{"compound": "Ta5W2", "space_group": "R-3m", "system": "neutral W vacancy, 28-atom cell, W-rich", "method": "DFT (PBEsol)", "E_f [eV]": 3.27}
{"compound": "trigonal NaBa3Ta2O9", "space_group": "P-3m1", "system": "neutral barium vacancy (V_Ba) (site 2 of 2), 45-atom host supercell, chemical potentials taken from the elemental phases", "method": "DFT (PBEsol)", "E_f [eV]": 9.08}
{"compound": "Sc2NS", "space_group": "P63/mmc", "system": "neutral N vacancy, 32-atom cell, from the pure elements", "method": "DFT (PBEsol)", "E_f [eV]": 4.62}
{"compound": "orthorhombic ordered Mg0.25Zn0.75O", "space_group": "Cmmm", "system": "neutral zinc antisite on the magnesium site (Zn_Mg), 32-atom host supercell, chemical potentials taken from the elemental phases", "method": "DFT (PBEsol)", "E_f [eV]": 2.86}
{"compound": "orthorhombic Mn5Fe3", "space_group": "Cmmm", "system": "neutral iron vacancy (V_Fe) (next to 4 Fe and 8 Mn), 32-atom supercell, Mn-rich conditions", "method": "PET-OMat-S (machine-learned potential)", "E_f [eV]": 2.26}
{"compound": "MgCr6P4", "space_group": "P-6m2", "system": "neutral P vacancy (6-fold site), 33-atom cell, from the pure elements", "method": "PET-OMat-S (machine-learned potential)", "E_f [eV]": 3.69}
{"compound": "monoclinic AgAu3Sn", "space_group": "C2/c", "system": "neutral tin vacancy (V_Sn), 30-atom host supercell, chemical potentials taken from the elemental phases", "method": "DFT-LDA", "remark": "doubtful: it includes the strain energy of another functional's geometry", "E_f [eV]": 1.85}
{"compound": "TaIr7", "space_group": "Fm-3m", "system": "neutral Ta-on-Ir antisite (next to 12 Ir), 32-atom cell, Ta-rich", "method": "r2SCAN meta-GGA", "remark": "doubtful", "E_f [eV]": -3.02}
{"compound": "cubic ZrPd3", "space_group": "Pm-3m", "system": "neutral palladium antisite on the zirconium site (Pd_Zr), 32-atom supercell, Pd-rich conditions", "method": "AM05", "remark": "doubtful: it includes the strain energy of another functional's geometry", "E_f [eV]": -0.91}
{"compound": "monoclinic La6RhP2S3", "space_group": "C2/m", "system": "neutral phosphorus vacancy (V_P), 36-atom host supercell, chemical potentials taken from the elemental phases", "method": "r2SCAN meta-GGA", "E_f [eV]": 4.31}
{"compound": "monoclinic Ti10ZnSb5", "space_group": "C2", "system": "neutral titanium vacancy (V_Ti) (15-fold site), 32-atom host supercell, chemical potentials taken from the elemental phases", "method": "DFT (PBEsol)", "E_f [eV]": 1.79}
{"compound": "tetragonal Sc2ZrAl5", "space_group": "I4/mmm", "system": "neutral zirconium antisite on the scandium site (Zr_Sc), 32-atom host supercell, chemical potentials taken from the elemental phases", "method": "DFT (PBEsol)", "remark": "doubtful: it relaxed to a cell whose proportions differ from the given one's by over 8%", "E_f [eV]": -0.06}
{"compound": "monoclinic YSc3Al2N6", "space_group": "P2/m", "system": "neutral scandium vacancy (V_Sc) (site 2 of 2), 24-atom host supercell, chemical potentials taken from the elemental phases", "method": "MS1", "remark": "doubtful: it includes the strain energy of another functional's geometry", "E_f [eV]": 8.11}
{"compound": "monoclinic In2Sb2SeTe5", "space_group": "Cm", "system": "neutral tellurium vacancy (V_Te) (site 3 of 5), 30-atom host supercell, chemical potentials taken from the elemental phases", "method": "r2SCAN meta-GGA", "remark": "doubtful: it includes the strain energy of another functional's geometry", "E_f [eV]": 1.24}
{"compound": "tetragonal YScSe2", "space_group": "P4/mmm", "system": "neutral selenium antisite on the scandium site (Se_Sc), 32-atom host supercell, chemical potentials taken from the elemental phases", "method": "HSE06 hybrid DFT", "remark": "doubtful: it includes the strain energy of another functional's geometry", "E_f [eV]": 0.05}
{"compound": "trigonal Ni2AgAl3", "space_group": "P3m1", "system": "neutral nickel antisite on the silver site (Ni_Ag), 24-atom host supercell, chemical potentials taken from the elemental phases", "method": "DFT-LDA", "remark": "doubtful: it includes the strain energy of another functional's geometry", "E_f [eV]": 0.11}
{"compound": "NbMoPt2Al4", "space_group": "Pmm2", "system": "neutral Pt vacancy (next to 6 Al, 4 Nb and 2 Pt), 32-atom cell, from the pure elements", "method": "r2SCAN meta-GGA", "E_f [eV]": 0.86}
{"compound": "CdZn7S7Se", "space_group": "P3m1", "system": "neutral O interstitial, 48-atom cell, from the pure elements", "method": "HSE06 hybrid DFT", "E_f [eV]": 0.14}
{"compound": "tetragonal Ba2IrAgC", "space_group": "P4/mmm", "system": "neutral carbon vacancy (V_C), 30-atom host supercell, chemical potentials taken from the elemental phases", "method": "TM", "remark": "doubtful: it includes the strain energy of another functional's geometry", "E_f [eV]": 1.03}
{"compound": "hexagonal ordered Ta0.75Nb0.25Co3", "space_group": "P-6m2", "system": "neutral tantalum vacancy (V_Ta) (site 2 of 2), 48-atom host supercell, chemical potentials taken from the elemental phases", "method": "MS-PBEl", "remark": "doubtful: it includes the strain energy of another functional's geometry", "E_f [eV]": 3.96}
{"compound": "monoclinic ScCu9Al2", "space_group": "C2/m", "system": "neutral copper vacancy (V_Cu) (6-fold site), 36-atom host supercell, chemical potentials taken from the elemental phases", "method": "DFT (PBEsol)", "E_f [eV]": 0.41}
{"compound": "trigonal SrCu2GeS4", "space_group": "P3_221", "system": "neutral interstitial hydrogen atom (H_i), 24-atom host supercell, chemical potentials taken from the elemental phases", "method": "BEEF-vdW", "remark": "doubtful: it includes the strain energy of another functional's geometry", "E_f [eV]": 1.05}
{"compound": "tetragonal HfRh2Co", "space_group": "P4/mmm", "system": "neutral rhodium antisite on the hafnium site (Rh_Hf), 32-atom host supercell, chemical potentials taken from the elemental phases", "method": "DFT (PBEsol)", "remark": "doubtful: it relaxed to a cell whose proportions differ from the given one's by over 8%", "E_f [eV]": 2.70}
{"compound": "monoclinic Hf2Zr2Co2In5", "space_group": "P2/m", "system": "neutral cobalt antisite on the indium site (Co_In) (next to 1 Co, 4 Hf, 5 In and 2 Zr), 33-atom host supercell, chemical potentials taken from the elemental phases", "method": "HSE06 hybrid DFT", "remark": "doubtful: it includes the strain energy of another functional's geometry", "E_f [eV]": -0.98}
{"compound": "monoclinic Zn5SSe3Te", "space_group": "Cm", "system": "neutral tellurium antisite on the selenium site (Te_Se) (site 2 of 3), 30-atom host supercell, chemical potentials taken from the elemental phases", "method": "r2SCAN meta-GGA", "E_f [eV]": 0.73}
{"compound": "Fe2Te3Se", "space_group": "Pm", "system": "neutral Se-on-Te antisite (site 2 of 3), 24-atom cell, from the pure elements", "method": "r2SCAN+rVV10", "E_f [eV]": -0.30}
{"compound": "orthorhombic Mg3La4", "space_group": "Cmmm", "system": "neutral lanthanum vacancy (V_La) (14-fold site), 28-atom supercell, Mg-rich conditions", "method": "r2SCAN meta-GGA", "E_f [eV]": 1.27}
{"compound": "tetragonal V2CoAl", "space_group": "I4/mmm", "system": "neutral vanadium vacancy (Vac_V) (next to 4 Al, 2 Co and 8 V), 32-atom host supercell, chemical potentials taken from the elemental phases", "method": "DFT (PBEsol)", "E_f [eV]": 2.48}
{"compound": "rhombohedral K5AuBi2", "space_group": "R-3m", "system": "neutral potassium vacancy (V_K) (next to 6 Bi and 8 K), 32-atom host supercell, chemical potentials taken from the elemental phases", "method": "DFT (PBEsol)", "E_f [eV]": 0.85}
{"compound": "V15W", "space_group": "Cmmm", "system": "neutral V vacancy (site 4 of 7), 32-atom cell, W-rich", "method": "HSE06 hybrid DFT", "remark": "doubtful: it includes the strain energy of another functional's geometry", "E_f [eV]": 2.77}
{"compound": "monoclinic Pt4S2Se3Te3", "space_group": "Pm", "system": "neutral platinum vacancy (V_Pt) (site 2 of 4), 24-atom host supercell, chemical potentials taken from the elemental phases", "method": "rev-vdW-DF2", "remark": "doubtful: it includes the strain energy of another functional's geometry", "E_f [eV]": 1.52}
{"compound": "La2Pd4Al3Si", "space_group": "P-4m2", "system": "neutral Al-on-La antisite, 30-atom cell, from the pure elements", "method": "AM05", "remark": "doubtful: it includes the strain energy of another functional's geometry", "E_f [eV]": 3.06}